crystal, space group, method, E_f [eV atom⁻¹]
YSc₄O, Cmcm, r²SCAN, -0.94
BaRuZn₃, Imma, r²SCAN, -0.19
Y₈GeP₃S₄, R3̄m, r²SCAN, -2.04
Cs₂MoSe₄, Pnma, r²SCAN+rVV10, -1.04
Ru₄AuAl₅, P4/mmm, r²SCAN, -0.69
TlPbIrO₄, Imma, r²SCAN, -0.93
Cs₆Au₂ICl₂, C2/m, r²SCAN+rVV10, -1.22
Sr₂Ca₄La, P3m1, r²SCAN, 0.02